DFT results

* HfAgGe2 (space group P4/nmm): PBEsol density of electronic states g(E) within roughly 0.4 eV on either side of the Fermi level 0.393 states/eV per atom
* Ni3PtSi4Y2 (space group P-4m2), Si-site Bi (site 1 of 3), on 1 of 16 sublattice sites: r2SCAN+rVV10 density of electronic states g(E) within roughly 0.4 eV on either side of the Fermi level 0.450 states/eV per atom
* MgS3Y2 (space group P-3m1), neutral S vacancy defect (next to 3 Mg and 3 Y), simulation box of 24 atoms: HSE12s density of electronic states g(E) within roughly 0.4 eV on either side of the Fermi level 0.242 states/eV per atom
* AuCu2Pt9 (space group P4/mmm): HISS density of electronic states g(E) within roughly 0.4 eV on either side of the Fermi level 0.560 states/eV per atom